Calculated properties

VTaGe2Si2 [C2, #5]; DFT-PBEsol; average nearest-neighbor distance at the 14-coordinate V site: 2.849 angstrom